Relaxed structures from a DFT study of these cases:
- the reaction Sn(dmae)2* + Hdmae(g) → Sn(dmae)3* + H* (on O) (dmae = 2-dimethylaminoethoxide) at a top Sn atom (originally bonded to 5 O) on bare rutile SnO2(110)
- a top Sn atom (originally bonded to 5 O) carrying 2 dmae (the surface has 2 H on its O atoms; dmae = 2-dimethylaminoethoxide) on bare rutile SnO2(110)
- a top Sn atom (originally bonded to 5 O) carrying 3 dmae (the surface has 3 H on its O atoms; dmae = 2-dimethylaminoethoxide) on bare rutile SnO2(110)

They can include metastable forms and reference structures, such as a clean host or a free molecule. Learned potentials proposed many of the starting structures, and made any amorphous part.

A slab (C12H33N3O99Sn48), relaxed in r2SCAN+rVV10 with the first 72 atoms held:
195
Lattice="11.7086 0 0 4.0184 10.9974 0 0 0 32.5" pbc="T T F"
O 7.163 0.916 6
O 9.784 2.749 6
O 12.405 4.582 6
O 3.318 6.415 6
O 5.939 8.248 6
O 8.56 10.081 6
Sn 5.852 0 7.164
Sn 8.473 1.833 7.164
Sn 11.095 3.666 7.164
Sn 13.716 5.498 7.164
Sn 4.628 7.331 7.164
Sn 7.25 9.164 7.164
O 9.682 0.104 7.285
O 4.644 1.728 7.286
O 12.303 1.937 7.285
O 7.265 3.561 7.286
O 3.216 3.77 7.285
O 9.886 5.394 7.286
O 5.837 5.603 7.285
O 12.507 7.226 7.286
O 8.458 7.436 7.285
O 3.42 9.059 7.286
O 11.079 9.269 7.285
O 6.041 10.892 7.286
Sn 11.706 0 7.57
Sn 2.619 1.833 7.57
Sn 5.24 3.666 7.57
Sn 7.861 5.498 7.57
Sn 10.482 7.331 7.57
Sn 13.104 9.164 7.57
O 7.163 0.916 8.616
O 9.784 2.749 8.616
O 12.405 4.582 8.616
O 3.318 6.415 8.616
O 5.939 8.248 8.616
O 8.56 10.08 8.616
O 11.706 0 9.556
O 2.619 1.833 9.556
O 5.24 3.666 9.556
O 7.861 5.499 9.556
O 10.482 7.332 9.556
O 13.103 9.165 9.556
Sn 7.163 0.916 10.634
Sn 9.784 2.749 10.634
Sn 12.405 4.582 10.634
Sn 3.317 6.415 10.634
Sn 5.939 8.248 10.634
Sn 8.56 10.081 10.634
O 9.226 0.756 10.745
O 5.099 1.077 10.744
O 11.847 2.589 10.745
O 7.72 2.91 10.744
O 2.76 4.421 10.745
O 10.341 4.743 10.744
O 5.381 6.254 10.745
O 12.962 6.576 10.744
O 8.002 8.087 10.745
O 3.875 8.409 10.744
O 10.623 9.92 10.745
O 6.496 10.242 10.744
Sn 1.308 0.916 10.898
Sn 3.929 2.749 10.898
Sn 6.551 4.582 10.898
Sn 9.172 6.415 10.898
Sn 11.793 8.248 10.898
Sn 14.414 10.081 10.898
O 11.706 0 12.166
O 2.619 1.833 12.166
O 5.24 3.666 12.166
O 7.861 5.498 12.166
O 10.482 7.331 12.166
O 13.104 9.164 12.166
O 12.402 4.609 12.69
O 7.154 0.928 12.759
O 9.798 2.778 12.75
O 3.288 6.413 12.764
O 5.921 8.249 12.753
O 8.56 10.093 12.756
Sn 8.478 1.85 14.034
Sn 11.148 3.704 14.05
Sn 7.244 9.164 14.033
Sn 5.86 0.012 14.077
O 9.654 0.177 14.105
O 3.193 3.811 14.103
Sn 13.677 5.488 14.104
Sn 4.596 7.317 14.056
O 4.677 1.67 14.169
Sn 2.616 1.853 14.196
O 12.27 1.954 14.175
O 7.289 3.518 14.174
Sn 5.227 3.668 14.204
O 9.893 5.364 14.208
Sn 7.847 5.506 14.216
O 5.8 5.654 14.155
O 12.532 7.22 14.189
Sn 10.485 7.332 14.234
O 8.417 7.49 14.174
O 3.446 9.015 14.165
Sn 13.092 9.195 14.215
O 11.027 9.327 14.16
O 6.076 10.845 14.202
Sn 15.719 10.987 14.197
O 9.781 2.788 15.348
O 12.426 4.542 15.336
O 7.215 0.903 15.437
O 3.33 6.384 15.418
O 5.937 8.24 15.382
O 8.556 10.071 15.397
O 11.633 0.018 16.239
O 2.633 1.876 16.232
O 5.175 3.647 16.215
O 13.081 9.34 16.224
O 7.778 5.508 16.274
O 10.441 7.394 16.285
H 1.859 4.294 17.201
Sn 9.832 2.905 17.323
Sn 1.162 1.119 17.394
Sn 5.896 8.221 17.397
Sn 8.582 10.063 17.412
Sn 7.23 0.92 17.505
O 5.169 1.03 17.486
O 7.74 2.915 17.548
Sn 6.437 4.546 17.545
Sn 3.184 6.445 17.473
Sn 9.139 6.412 17.535
O 12.955 6.613 17.54
O 7.975 8.092 17.529
Sn 11.895 8.269 17.538
O 3.861 8.406 17.46
Sn 3.943 2.668 17.615
O 2.734 4.385 17.645
O 5.269 6.261 17.616
Sn 14.436 10.107 17.649
O 6.484 10.252 17.568
O 9.29 0.893 17.744
O 11.732 2.663 17.701
O 10.626 9.929 17.672
O 9.982 4.709 18.099
O 5.241 3.556 18.829
O 13.149 9.201 18.847
O 2.593 1.573 18.856
O 7.616 5.622 18.947
O 10.485 7.331 18.921
O 4.28 10.946 18.906
H 10.965 6.554 19.246
H 8.194 4.988 19.394
O 5.858 8.574 19.455
O 8.239 10.256 19.496
Sn 6.178 10.674 19.777
H 12.885 5.775 19.92
N 7.162 1.044 20.033
H 12.461 2.92 20.042
N 3.152 6.478 19.979
H 8.523 2.654 20.053
H 6.79 3.114 20.092
H 5.774 6.649 20.111
H 13.055 7.549 20.103
H 5.122 1.502 20.181
H 3.041 4.409 20.159
H 3.446 8.54 20.2
H 10.061 9.649 20.179
H 9.14 0.416 20.339
H 11.171 1.765 20.347
H 4.673 5.017 20.275
C 13.446 6.579 20.398
C 5.399 7.626 20.413
H 12.005 10.111 20.391
C 7.538 2.413 20.452
C 9.281 10.357 20.462
C 5.814 0.779 20.616
C 3.648 5.219 20.556
C 3.881 7.62 20.596
C 8.142 0.146 20.676
C 11.991 2.309 20.81
H 2.854 2.665 21.168
N 1.253 1.346 21.343
H 5.874 7.886 21.359
H 8.859 10.033 21.414
H 7.59 2.447 21.548
H 13.391 6.467 21.49
H 11.613 2.946 21.622
H 5.899 1.006 21.69
H 3.544 5.256 21.65
H 3.655 7.581 21.674
O 6.503 10.029 21.666
H 8.074 0.27 21.767
H 15.505 10.967 21.776
C 2.384 2.066 21.942
C 0.619 0.437 22.298
H 3.115 1.36 22.332
C 5.663 10.382 22.722
H 2.04 2.72 22.755
H 5.124 9.501 23.101
H 11.936 0.978 23.171
H 6.269 10.768 23.554

A slab (C12H33N3O99Sn48), relaxed in r2SCAN+rVV10 with the first 72 atoms held:
195
Lattice="11.7086 0 0 4.0184 10.9974 0 0 0 32.5" pbc="T T F"
O 7.163 0.916 6
O 9.784 2.749 6
O 12.405 4.582 6
O 3.318 6.415 6
O 5.939 8.248 6
O 8.56 10.081 6
Sn 5.852 0 7.164
Sn 8.473 1.833 7.164
Sn 11.095 3.666 7.164
Sn 13.716 5.498 7.164
Sn 4.628 7.331 7.164
Sn 7.25 9.164 7.164
O 9.682 0.104 7.285
O 4.644 1.728 7.286
O 12.303 1.937 7.285
O 7.265 3.561 7.286
O 3.216 3.77 7.285
O 9.886 5.394 7.286
O 5.837 5.603 7.285
O 12.507 7.226 7.286
O 8.458 7.436 7.285
O 3.42 9.059 7.286
O 11.079 9.269 7.285
O 6.041 10.892 7.286
Sn 11.706 0 7.57
Sn 2.619 1.833 7.57
Sn 5.24 3.666 7.57
Sn 7.861 5.498 7.57
Sn 10.482 7.331 7.57
Sn 13.104 9.164 7.57
O 7.163 0.916 8.616
O 9.784 2.749 8.616
O 12.405 4.582 8.616
O 3.318 6.415 8.616
O 5.939 8.248 8.616
O 8.56 10.08 8.616
O 11.706 0 9.556
O 2.619 1.833 9.556
O 5.24 3.666 9.556
O 7.861 5.499 9.556
O 10.482 7.332 9.556
O 13.103 9.165 9.556
Sn 7.163 0.916 10.634
Sn 9.784 2.749 10.634
Sn 12.405 4.582 10.634
Sn 3.317 6.415 10.634
Sn 5.939 8.248 10.634
Sn 8.56 10.081 10.634
O 9.226 0.756 10.745
O 5.099 1.077 10.744
O 11.847 2.589 10.745
O 7.72 2.91 10.744
O 2.76 4.421 10.745
O 10.341 4.743 10.744
O 5.381 6.254 10.745
O 12.962 6.576 10.744
O 8.002 8.087 10.745
O 3.875 8.409 10.744
O 10.623 9.92 10.745
O 6.496 10.242 10.744
Sn 1.308 0.916 10.898
Sn 3.929 2.749 10.898
Sn 6.551 4.582 10.898
Sn 9.172 6.415 10.898
Sn 11.793 8.248 10.898
Sn 14.414 10.081 10.898
O 11.706 0 12.166
O 2.619 1.833 12.166
O 5.24 3.666 12.166
O 7.861 5.498 12.166
O 10.482 7.331 12.166
O 13.104 9.164 12.166
O 12.401 4.612 12.693
O 5.918 8.249 12.749
O 7.155 0.933 12.761
O 9.794 2.779 12.754
O 3.283 6.414 12.766
O 8.561 10.096 12.752
Sn 8.478 1.85 14.045
Sn 11.144 3.707 14.05
Sn 7.243 9.164 14.023
Sn 5.863 0.015 14.073
O 9.652 0.177 14.1
O 3.192 3.812 14.099
Sn 13.676 5.488 14.114
O 5.797 5.654 14.15
Sn 4.592 7.315 14.055
O 4.674 1.669 14.174
Sn 2.614 1.854 14.192
O 12.27 1.958 14.173
O 7.289 3.519 14.179
Sn 5.226 3.668 14.206
O 9.89 5.367 14.216
Sn 7.844 5.508 14.218
O 12.531 7.219 14.192
Sn 10.484 7.335 14.235
O 8.416 7.491 14.169
O 3.449 9.018 14.169
Sn 13.093 9.195 14.216
O 11.029 9.328 14.156
O 6.077 10.846 14.2
Sn 15.718 10.99 14.192
O 12.424 4.537 15.34
O 7.208 0.904 15.445
O 9.785 2.786 15.357
O 3.331 6.388 15.427
O 5.942 8.232 15.373
O 8.563 10.062 15.384
O 11.62 0.056 16.228
O 2.612 1.897 16.229
O 5.168 3.65 16.216
O 13.088 9.337 16.223
O 7.764 5.517 16.276
O 10.438 7.407 16.287
H 1.854 4.316 17.233
Sn 9.8 2.914 17.337
Sn 1.103 1.212 17.376
Sn 5.904 8.195 17.383
Sn 8.609 10.042 17.39
Sn 7.217 0.925 17.524
O 5.15 1.019 17.485
O 7.725 2.919 17.545
Sn 9.138 6.415 17.534
Sn 3.185 6.454 17.492
O 12.955 6.607 17.534
O 7.977 8.084 17.531
Sn 11.904 8.266 17.543
O 3.878 8.419 17.465
O 6.505 10.225 17.524
Sn 3.934 2.671 17.617
Sn 6.43 4.546 17.553
O 5.267 6.26 17.633
Sn 14.438 10.122 17.645
O 9.277 0.897 17.73
O 2.739 4.395 17.656
O 10.636 9.927 17.684
O 11.694 2.731 17.776
O 9.963 4.722 18.094
O 2.557 1.58 18.837
O 5.24 3.543 18.825
O 13.169 9.19 18.84
O 10.484 7.34 18.922
O 4.28 10.981 18.855
O 7.601 5.631 18.954
H 10.956 6.568 19.269
H 8.176 5.001 19.411
O 5.884 8.573 19.475
O 8.247 10.222 19.494
Sn 6.206 10.64 19.594
H 12.929 5.741 19.909
N 7.137 1.042 20.019
N 3.183 6.485 19.982
H 8.538 2.617 20.063
H 6.806 3.122 20.093
H 13.062 7.517 20.112
H 5.095 1.525 20.177
H 11.23 3.818 20.212
H 3.416 8.561 20.185
H 3.1 4.406 20.253
H 4.728 5.046 20.266
H 10.014 9.642 20.331
H 11.991 10.104 20.34
H 9.117 0.433 20.379
C 7.54 2.403 20.445
C 13.47 6.551 20.396
H 5.832 6.736 20.355
C 5.387 7.72 20.506
C 9.236 10.386 20.511
C 5.786 0.803 20.613
H 0.895 2.049 20.57
C 3.712 5.244 20.582
C 3.864 7.658 20.604
C 8.11 0.13 20.662
C 10.926 3.803 21.261
H 9.905 4.19 21.335
H 7.592 2.425 21.541
H 13.414 6.427 21.486
H 5.766 8.119 21.45
H 8.754 10.144 21.461
O 5.984 10.878 21.532
H 15.593 10.902 21.503
C 12.32 1.911 21.617
H 5.883 1.048 21.68
H 3.654 5.324 21.676
H 3.601 7.627 21.672
H 8.007 0.222 21.752
N 10.973 2.443 21.771
H 11.584 4.485 21.833
C 0.717 0.429 21.959
H 1.344 2.477 22.227
H 0.679 0.266 23.041
C 10.526 2.401 23.152
H 9.534 2.85 23.227
H 10.456 1.37 23.502
H 11.203 2.953 23.831

A slab (C12H33N3O99Sn48), relaxed in r2SCAN+rVV10 with the first 72 atoms held:
195
Lattice="11.7086 0 0 4.0184 10.9974 0 0 0 32.5" pbc="T T F"
O 7.163 0.916 6
O 9.784 2.749 6
O 12.405 4.582 6
O 3.318 6.415 6
O 5.939 8.248 6
O 8.56 10.081 6
Sn 5.852 0 7.164
Sn 8.473 1.833 7.164
Sn 11.095 3.666 7.164
Sn 13.716 5.498 7.164
Sn 4.628 7.331 7.164
Sn 7.25 9.164 7.164
O 9.682 0.104 7.285
O 4.644 1.728 7.286
O 12.303 1.937 7.285
O 7.265 3.561 7.286
O 3.216 3.77 7.285
O 9.886 5.394 7.286
O 5.837 5.603 7.285
O 12.507 7.226 7.286
O 8.458 7.436 7.285
O 3.42 9.059 7.286
O 11.079 9.269 7.285
O 6.041 10.892 7.286
Sn 11.706 0 7.57
Sn 2.619 1.833 7.57
Sn 5.24 3.666 7.57
Sn 7.861 5.498 7.57
Sn 10.482 7.331 7.57
Sn 13.104 9.164 7.57
O 7.163 0.916 8.616
O 9.784 2.749 8.616
O 12.405 4.582 8.616
O 3.318 6.415 8.616
O 5.939 8.248 8.616
O 8.56 10.08 8.616
O 11.706 0 9.556
O 2.619 1.833 9.556
O 5.24 3.666 9.556
O 7.861 5.499 9.556
O 10.482 7.332 9.556
O 13.103 9.165 9.556
Sn 7.163 0.916 10.634
Sn 9.784 2.749 10.634
Sn 12.405 4.582 10.634
Sn 3.317 6.415 10.634
Sn 5.939 8.248 10.634
Sn 8.56 10.081 10.634
O 9.226 0.756 10.745
O 5.099 1.077 10.744
O 11.847 2.589 10.745
O 7.72 2.91 10.744
O 2.76 4.421 10.745
O 10.341 4.743 10.744
O 5.381 6.254 10.745
O 12.962 6.576 10.744
O 8.002 8.087 10.745
O 3.875 8.409 10.744
O 10.623 9.92 10.745
O 6.496 10.242 10.744
Sn 1.308 0.916 10.898
Sn 3.929 2.749 10.898
Sn 6.551 4.582 10.898
Sn 9.172 6.415 10.898
Sn 11.793 8.248 10.898
Sn 14.414 10.081 10.898
O 11.706 0 12.166
O 2.619 1.833 12.166
O 5.24 3.666 12.166
O 7.861 5.498 12.166
O 10.482 7.331 12.166
O 13.104 9.164 12.166
O 12.402 4.61 12.692
O 5.918 8.247 12.749
O 7.157 0.932 12.759
O 9.797 2.778 12.753
O 3.285 6.412 12.767
O 8.561 10.094 12.751
Sn 8.479 1.851 14.042
Sn 7.242 9.162 14.021
Sn 5.864 0.015 14.07
O 9.653 0.177 14.103
Sn 11.145 3.706 14.052
O 3.192 3.811 14.103
Sn 13.677 5.489 14.113
Sn 4.593 7.314 14.057
O 4.675 1.668 14.171
Sn 2.615 1.852 14.193
O 12.27 1.956 14.178
O 7.288 3.519 14.175
Sn 5.226 3.668 14.205
O 9.891 5.366 14.213
Sn 7.845 5.506 14.218
O 5.798 5.653 14.153
O 12.532 7.22 14.191
Sn 10.485 7.334 14.235
O 8.416 7.49 14.17
O 3.449 9.017 14.167
Sn 13.094 9.195 14.216
O 11.029 9.328 14.159
O 6.077 10.844 14.198
Sn 15.718 10.988 14.194
O 12.423 4.542 15.339
O 7.209 0.906 15.442
O 9.779 2.791 15.356
O 3.332 6.388 15.43
O 5.94 8.233 15.374
O 8.563 10.062 15.379
O 11.626 0.043 16.233
O 2.62 1.884 16.232
O 5.17 3.648 16.215
O 13.095 9.335 16.224
O 7.772 5.507 16.276
O 10.439 7.401 16.287
H 1.85 4.31 17.232
Sn 9.806 2.917 17.336
Sn 1.109 1.2 17.38
Sn 5.904 8.194 17.386
Sn 8.614 10.036 17.38
Sn 7.219 0.926 17.518
O 5.151 1.018 17.481
Sn 3.187 6.45 17.496
Sn 9.14 6.41 17.537
O 12.957 6.607 17.533
O 7.974 8.077 17.519
Sn 11.906 8.266 17.54
O 3.879 8.416 17.477
O 6.502 10.223 17.525
Sn 3.934 2.667 17.614
O 7.726 2.919 17.55
Sn 6.431 4.545 17.552
O 5.269 6.26 17.633
O 9.281 0.9 17.738
O 11.71 2.739 17.714
O 2.735 4.389 17.655
O 10.643 9.928 17.666
Sn 14.44 10.119 17.65
O 9.96 4.717 18.117
O 2.557 1.577 18.85
O 5.231 3.549 18.822
O 13.165 9.194 18.844
O 10.486 7.34 18.92
O 4.285 10.988 18.873
O 7.596 5.634 18.954
H 10.961 6.568 19.264
H 8.169 5.008 19.419
O 5.883 8.577 19.49
O 8.268 10.186 19.46
Sn 6.219 10.631 19.599
H 12.934 5.735 19.888
N 7.119 1.046 20.018
N 3.185 6.482 19.983
H 8.453 2.68 20.066
H 6.71 3.11 20.1
H 13.06 7.507 20.119
H 5.068 1.475 20.188
H 3.12 4.402 20.244
H 3.408 8.561 20.194
H 9.113 0.466 20.338
H 4.74 5.058 20.277
H 10.049 9.614 20.27
H 12.01 10.127 20.349
H 10.683 2.768 20.444
H 12.395 3.17 20.39
C 13.469 6.538 20.392
H 5.831 6.744 20.377
C 7.469 2.418 20.453
C 5.38 7.727 20.523
C 9.258 10.336 20.474
C 5.776 0.761 20.61
C 3.72 5.244 20.585
C 3.857 7.658 20.612
C 8.117 0.16 20.655
C 11.494 3.28 20.995
H 11.246 4.341 21.06
H 2.201 1.963 21.335
H 11.535 0.803 21.431
H 8.783 10.06 21.418
H 7.517 2.439 21.549
H 13.406 6.395 21.479
H 5.752 8.13 21.468
O 6.211 10.877 21.545
H 8.036 0.263 21.746
H 5.868 0.987 21.682
H 3.65 5.318 21.678
H 3.59 7.623 21.678
C 1.859 1.183 22.024
C 12.066 1.325 22.249
N 11.674 2.726 22.327
H 9.608 2.339 22.696
H 2.393 1.325 22.969
C 10.466 2.896 23.113
H 10.196 3.953 23.149
H 11.793 0.823 23.18
H 10.634 2.549 24.134

A slab (C12H33N3O99Sn48), relaxed in r2SCAN+rVV10 with the first 72 atoms held:
195
Lattice="11.7086 0 0 4.0184 10.9974 0 0 0 32.5" pbc="T T F"
O 7.163 0.916 6
O 9.784 2.749 6
O 12.405 4.582 6
O 3.318 6.415 6
O 5.939 8.248 6
O 8.56 10.081 6
Sn 5.852 0 7.164
Sn 8.473 1.833 7.164
Sn 11.095 3.666 7.164
Sn 13.716 5.498 7.164
Sn 4.628 7.331 7.164
Sn 7.25 9.164 7.164
O 9.682 0.104 7.285
O 4.644 1.728 7.286
O 12.303 1.937 7.285
O 7.265 3.561 7.286
O 3.216 3.77 7.285
O 9.886 5.394 7.286
O 5.837 5.603 7.285
O 12.507 7.226 7.286
O 8.458 7.436 7.285
O 3.42 9.059 7.286
O 11.079 9.269 7.285
O 6.041 10.892 7.286
Sn 11.706 0 7.57
Sn 2.619 1.833 7.57
Sn 5.24 3.666 7.57
Sn 7.861 5.498 7.57
Sn 10.482 7.331 7.57
Sn 13.104 9.164 7.57
O 7.163 0.916 8.616
O 9.784 2.749 8.616
O 12.405 4.582 8.616
O 3.318 6.415 8.616
O 5.939 8.248 8.616
O 8.56 10.08 8.616
O 11.706 0 9.556
O 2.619 1.833 9.556
O 5.24 3.666 9.556
O 7.861 5.499 9.556
O 10.482 7.332 9.556
O 13.103 9.165 9.556
Sn 7.163 0.916 10.634
Sn 9.784 2.749 10.634
Sn 12.405 4.582 10.634
Sn 3.317 6.415 10.634
Sn 5.939 8.248 10.634
Sn 8.56 10.081 10.634
O 9.226 0.756 10.745
O 5.099 1.077 10.744
O 11.847 2.589 10.745
O 7.72 2.91 10.744
O 2.76 4.421 10.745
O 10.341 4.743 10.744
O 5.381 6.254 10.745
O 12.962 6.576 10.744
O 8.002 8.087 10.745
O 3.875 8.409 10.744
O 10.623 9.92 10.745
O 6.496 10.242 10.744
Sn 1.308 0.916 10.898
Sn 3.929 2.749 10.898
Sn 6.551 4.582 10.898
Sn 9.172 6.415 10.898
Sn 11.793 8.248 10.898
Sn 14.414 10.081 10.898
O 11.706 0 12.166
O 2.619 1.833 12.166
O 5.24 3.666 12.166
O 7.861 5.498 12.166
O 10.482 7.331 12.166
O 13.104 9.164 12.166
O 12.401 4.611 12.692
O 7.155 0.933 12.76
O 9.795 2.779 12.754
O 3.284 6.415 12.767
O 5.918 8.249 12.75
O 8.56 10.096 12.752
Sn 8.478 1.851 14.043
Sn 11.144 3.707 14.05
Sn 7.243 9.164 14.025
Sn 5.862 0.015 14.072
O 9.651 0.177 14.1
O 3.192 3.813 14.097
Sn 13.676 5.488 14.113
Sn 4.593 7.316 14.057
O 4.675 1.67 14.174
Sn 2.615 1.855 14.192
O 12.27 1.958 14.174
O 7.288 3.52 14.18
Sn 5.226 3.67 14.206
O 9.89 5.367 14.215
Sn 7.845 5.508 14.219
O 5.798 5.655 14.151
O 12.531 7.22 14.193
Sn 10.484 7.335 14.236
O 8.416 7.491 14.171
O 3.447 9.017 14.171
Sn 13.092 9.195 14.215
O 11.028 9.328 14.156
O 6.077 10.847 14.201
Sn 15.717 10.99 14.191
O 12.422 4.539 15.339
O 7.209 0.903 15.443
O 9.783 2.787 15.358
O 3.333 6.386 15.427
O 5.944 8.232 15.376
O 8.565 10.06 15.386
O 11.617 0.056 16.225
O 2.613 1.9 16.228
O 5.166 3.656 16.216
O 13.082 9.336 16.223
O 7.769 5.515 16.278
O 10.437 7.403 16.291
Sn 9.801 2.919 17.337
H 1.853 4.318 17.264
Sn 1.101 1.212 17.368
Sn 5.905 8.203 17.388
Sn 8.607 10.044 17.393
Sn 7.216 0.925 17.517
O 5.149 1.02 17.477
O 7.725 2.918 17.545
Sn 9.137 6.415 17.542
Sn 3.191 6.456 17.491
O 12.96 6.605 17.537
O 7.977 8.086 17.541
Sn 11.903 8.262 17.548
O 3.879 8.42 17.46
O 6.504 10.233 17.523
Sn 3.935 2.671 17.616
Sn 6.432 4.547 17.553
O 5.272 6.265 17.636
Sn 14.435 10.118 17.639
O 9.275 0.896 17.738
O 2.745 4.397 17.67
O 10.636 9.927 17.689
O 11.694 2.733 17.764
O 9.953 4.72 18.116
O 2.548 1.588 18.837
O 5.25 3.529 18.823
O 13.175 9.181 18.844
O 4.275 10.978 18.848
O 10.49 7.334 18.927
O 7.593 5.635 18.959
H 10.96 6.556 19.265
H 8.171 5.011 19.421
O 5.877 8.6 19.48
O 8.24 10.243 19.491
Sn 6.2 10.666 19.601
H 12.991 5.664 19.914
N 7.13 1.039 20.02
N 3.218 6.489 19.974
H 8.534 2.615 20.056
H 6.81 3.119 20.105
H 13.058 7.443 20.122
H 5.093 1.535 20.198
H 3.245 4.41 20.229
H 4.833 5.132 20.23
H 3.394 8.572 20.176
H 9.1 0.381 20.32
H 9.992 9.642 20.344
H 11.948 10.088 20.339
C 13.506 6.493 20.399
H 5.852 6.796 20.426
C 7.543 2.395 20.451
C 5.381 7.774 20.529
C 9.22 10.394 20.516
C 8.097 0.114 20.646
C 5.782 0.805 20.624
C 3.813 5.274 20.558
C 3.858 7.68 20.602
H 11.59 1.304 20.733
H 1.673 3.04 20.879
H 10.967 3.673 21.026
H 7.6 2.414 21.547
H 13.464 6.364 21.489
H 5.735 8.212 21.467
H 8.727 10.158 21.462
O 6.086 10.913 21.545
H 8.027 0.215 21.738
H 5.888 1.041 21.692
H 3.768 5.343 21.654
H 3.582 7.641 21.667
C 11.652 1.223 21.835
C 1.644 2.928 21.977
H 4.218 10.12 22.001
C 11.052 3.499 22.117
C 0.802 0.02 22.199
H 10.639 0.999 22.189
H 2.411 2.21 22.263
N 12.045 2.488 22.439
H 1.874 3.891 22.435
H 10.074 3.194 22.495
H 11.325 4.444 22.591
H 1.018 0.045 23.273

A slab (C12H33N3O99Sn48), relaxed in r2SCAN+rVV10 with the first 72 atoms held:
195
Lattice="11.7086 0 0 4.0184 10.9974 0 0 0 32.5" pbc="T T F"
O 7.163 0.916 6
O 9.784 2.749 6
O 12.405 4.582 6
O 3.318 6.415 6
O 5.939 8.248 6
O 8.56 10.081 6
Sn 5.852 0 7.164
Sn 8.473 1.833 7.164
Sn 11.095 3.666 7.164
Sn 13.716 5.498 7.164
Sn 4.628 7.331 7.164
Sn 7.25 9.164 7.164
O 9.682 0.104 7.285
O 4.644 1.728 7.286
O 12.303 1.937 7.285
O 7.265 3.561 7.286
O 3.216 3.77 7.285
O 9.886 5.394 7.286
O 5.837 5.603 7.285
O 12.507 7.226 7.286
O 8.458 7.436 7.285
O 3.42 9.059 7.286
O 11.079 9.269 7.285
O 6.041 10.892 7.286
Sn 11.706 0 7.57
Sn 2.619 1.833 7.57
Sn 5.24 3.666 7.57
Sn 7.861 5.498 7.57
Sn 10.482 7.331 7.57
Sn 13.104 9.164 7.57
O 7.163 0.916 8.616
O 9.784 2.749 8.616
O 12.405 4.582 8.616
O 3.318 6.415 8.616
O 5.939 8.248 8.616
O 8.56 10.08 8.616
O 11.706 0 9.556
O 2.619 1.833 9.556
O 5.24 3.666 9.556
O 7.861 5.499 9.556
O 10.482 7.332 9.556
O 13.103 9.165 9.556
Sn 7.163 0.916 10.634
Sn 9.784 2.749 10.634
Sn 12.405 4.582 10.634
Sn 3.317 6.415 10.634
Sn 5.939 8.248 10.634
Sn 8.56 10.081 10.634
O 9.226 0.756 10.745
O 5.099 1.077 10.744
O 11.847 2.589 10.745
O 7.72 2.91 10.744
O 2.76 4.421 10.745
O 10.341 4.743 10.744
O 5.381 6.254 10.745
O 12.962 6.576 10.744
O 8.002 8.087 10.745
O 3.875 8.409 10.744
O 10.623 9.92 10.745
O 6.496 10.242 10.744
Sn 1.308 0.916 10.898
Sn 3.929 2.749 10.898
Sn 6.551 4.582 10.898
Sn 9.172 6.415 10.898
Sn 11.793 8.248 10.898
Sn 14.414 10.081 10.898
O 11.706 0 12.166
O 2.619 1.833 12.166
O 5.24 3.666 12.166
O 7.861 5.498 12.166
O 10.482 7.331 12.166
O 13.104 9.164 12.166
O 9.799 2.77 12.733
O 12.42 4.602 12.702
O 5.916 8.256 12.749
O 7.148 0.915 12.751
O 3.276 6.415 12.768
O 8.555 10.101 12.754
Sn 8.47 1.839 14.006
Sn 11.143 3.701 14.025
Sn 7.242 9.164 14.03
Sn 5.858 0.011 14.077
O 9.652 0.169 14.097
O 7.298 3.51 14.144
O 3.191 3.816 14.138
Sn 13.673 5.49 14.122
O 5.795 5.657 14.125
Sn 4.595 7.315 14.052
O 4.682 1.678 14.176
Sn 2.623 1.851 14.198
O 12.277 1.963 14.172
Sn 5.238 3.677 14.224
O 9.902 5.36 14.177
Sn 7.849 5.505 14.205
O 12.525 7.212 14.197
Sn 10.475 7.335 14.239
O 8.418 7.497 14.152
O 3.448 9.016 14.169
Sn 13.093 9.188 14.214
O 11.028 9.326 14.16
O 6.074 10.849 14.211
Sn 15.717 10.991 14.2
O 9.803 2.734 15.304
O 7.222 0.9 15.433
O 12.386 4.553 15.368
O 3.325 6.385 15.424
O 5.932 8.241 15.376
O 8.552 10.084 15.389
O 11.627 0.039 16.246
O 2.638 1.9 16.239
O 5.253 3.662 16.242
O 7.782 5.522 16.217
O 13.091 9.312 16.223
O 10.422 7.399 16.294
H 11.171 4.919 17.025
H 1.927 4.266 17.126
Sn 9.844 2.77 17.262
Sn 1.197 1.096 17.409
Sn 5.903 8.208 17.393
Sn 8.582 10.081 17.404
Sn 7.235 0.904 17.505
O 5.184 1.034 17.472
O 7.829 2.893 17.532
O 10.313 4.778 17.494
Sn 3.191 6.438 17.482
O 12.945 6.575 17.531
O 7.963 8.142 17.491
Sn 11.889 8.249 17.53
O 3.869 8.395 17.452
Sn 3.992 2.686 17.606
O 2.759 4.376 17.636
Sn 6.531 4.58 17.624
O 5.267 6.258 17.63
Sn 9.069 6.439 17.56
O 6.477 10.264 17.566
O 9.292 0.819 17.734
O 10.63 9.925 17.667
Sn 14.452 10.071 17.652
O 11.716 2.617 17.763
O 5.296 3.534 18.84
O 7.846 5.509 18.835
O 13.161 9.15 18.84
O 2.619 1.575 18.859
O 10.456 7.355 18.912
O 4.29 10.93 18.919
H 10.897 6.657 19.411
O 5.877 8.565 19.447
O 8.252 10.267 19.49
Sn 6.194 10.664 19.788
H 12.896 5.78 19.936
N 7.191 1.044 20.007
H 8.572 2.647 20.026
N 3.17 6.462 19.974
H 12.524 2.906 20.078
H 6.861 3.13 20.093
H 3.039 4.391 20.143
H 5.82 6.625 20.072
H 13.086 7.551 20.118
H 5.156 1.52 20.163
H 4.679 4.983 20.246
H 3.489 8.518 20.219
H 10.071 9.655 20.175
H 9.163 0.396 20.317
H 12.019 10.098 20.343
H 11.222 1.765 20.39
C 7.592 2.406 20.434
C 13.469 6.577 20.41
C 5.439 7.596 20.394
C 3.658 5.193 20.537
C 9.298 10.373 20.453
C 8.16 0.128 20.642
C 5.842 0.792 20.596
C 3.921 7.589 20.595
C 12.051 2.299 20.848
H 2.923 2.627 21.17
H 5.922 7.843 21.339
N 1.309 1.326 21.367
H 8.874 10.059 21.408
H 7.658 2.425 21.529
H 13.426 6.463 21.502
H 3.565 5.224 21.632
H 8.087 0.238 21.733
H 5.936 1.022 21.668
H 11.686 2.937 21.665
H 3.709 7.535 21.675
O 6.525 9.991 21.667
H 15.547 10.967 21.822
C 2.456 2.032 21.951
C 0.676 0.425 22.332
H 3.185 1.317 22.33
C 5.711 10.356 22.738
H 2.131 2.688 22.769
H 5.166 9.483 23.128
H 12.014 0.972 23.209
H 6.337 10.734 23.56
